Computed values

| Compound | Symmetry | System | Functional | Result |
|---|---|---|---|---|
| trigonal Mg4B7F | P-3m1 | - | isotropic Eliashberg theory in r²SCAN | superconducting critical temperature Tc from the isotropic Eliashberg equations 14.7 K |
| trigonal indium oxide (In3O) | P-3m1 | - | isotropic Eliashberg theory in r²SCAN | superconducting critical temperature Tc from the isotropic Eliashberg equations 2.9 K |
| cubic scandium oxide (Sc8O7) | Fm-3m | - | isotropic Eliashberg theory in PBEsol | superconducting critical temperature Tc from the isotropic Eliashberg equations 16.2 K |
| tetragonal Nb2TaHfC2N2 | I4/mmm | - | isotropic Eliashberg theory in PBEsol | superconducting critical temperature Tc from the isotropic Eliashberg equations 16.6 K |
| tetragonal NbZrCN | P4/mmm | spin-orbit: if heavy | isotropic Eliashberg theory in r²SCAN | superconducting critical temperature Tc from the isotropic Eliashberg equations 15.8 K |
| rhombohedral yttrium hafnium nitride (YHfN2) | R-3m | spin-orbit: if heavy | Eliashberg theory (on r²SCAN's linear response, with PBEsol's spin-orbit correction) | superconducting critical temperature Tc from the isotropic Eliashberg equations 1.3 K; anisotropic Migdal–Eliashberg critical temperature Tc (r²SCAN, SOC-corrected where applicable) 1.4 K; electron-phonon coupling constant λ 0.45; Allen-Dynes logarithmic average frequency ωln (r2SCAN, any SOC correction included) 34.7 meV; γ (r2SCAN, with SOC correction if any) 2.89 mJ/(mol K²); r2SCAN London penetration depth λL in the clean limit, including any SOC correction 37 nm |
| cubic Nb-Bi compound Nb7Bi | Im-3m | spin-orbit: if heavy | Eliashberg theory (on r²SCAN's linear response, with PBEsol's spin-orbit correction) | superconducting critical temperature Tc from the isotropic Eliashberg equations 1.2 K; anisotropic Migdal–Eliashberg critical temperature Tc (r²SCAN, SOC-corrected where applicable) 1.3 K; electron-phonon coupling constant λ 0.50; Allen-Dynes logarithmic average frequency ωln (r2SCAN, any SOC correction included) 16.7 meV; γ (r2SCAN, with SOC correction if any) 19.48 mJ/(mol K²); r2SCAN London penetration depth λL in the clean limit, including any SOC correction 51 nm |
| Li5Pt2Ge4 | P-3m1 | spin-orbit: if heavy | Eliashberg theory (on r²SCAN's linear response, with PBEsol's spin-orbit correction) | superconducting critical temperature Tc from the isotropic Eliashberg equations 1.2 K; anisotropic Migdal–Eliashberg critical temperature Tc (r²SCAN, SOC-corrected where applicable) 1.4 K; electron-phonon coupling constant λ 0.57; Allen-Dynes logarithmic average frequency ωln (r2SCAN, any SOC correction included) 9.9 meV; γ (r2SCAN, with SOC correction if any) 8.53 mJ/(mol K²); r2SCAN London penetration depth λL in the clean limit, including any SOC correction 53 nm |